With vdW-DF2, we obtain for Sc3Zn7Ga2 (C2/m, #12) a density of states within about 0.4 eV of the Fermi energy of 0.661 states/eV per atom.

With HSE06, we obtain for a neutral Se interstitial in Co4AgSe8 (I-4m2, #119) (supercell of 26 atoms) a density of states within about 0.4 eV of the Fermi energy of 0.245 states/eV per atom.

With HSE06, we obtain for Tl on the In site (3-fold site) in Ba2AgIn2 (C2/m, #12) (1 of 12 replaced) a density of states within about 0.4 eV of the Fermi energy of 0.469 states/eV per atom.

Calculations on Nb2RhAl3 (P63/mmc, #194) with LDA (VWN) (remark: doubtful: the average over energy may be far from the value at the Fermi level itself, and can even change the other way) yield a density of states within about 0.4 eV of the Fermi energy of 0.585 states/eV per atom.

With r²SCAN, we obtain for a neutral Ir-site vacancy in IrNi3Si2 (Pmc21, #26) (supercell of 24 atoms) a density of states within about 0.4 eV of the Fermi energy of 0.301 states/eV per atom.

With r2SCAN+D3(BJ), we obtain for HfSnTaSe6 (R3) a density of states within about 0.4 eV of the Fermi energy of 0.230 states/eV per atom and an alloy formation enthalpy from the R-3 parent compounds Hf2TaSe6 and Sn2TaSe6 of 6.193 meV per atom.

Calculations on a neutral Ni-site vacancy in HfNi4Au (F-43m, #216) (supercell of 24 atoms) with PBEsol yield a density of states within about 0.4 eV of the Fermi energy of 0.846 states/eV per atom.

Calculations on orthorhombic LaTiO3 (Pnma) with r2SCAN+D3(BJ)-ATM yield a density of states within about 0.4 eV of the Fermi energy of 0.478 states/eV per atom.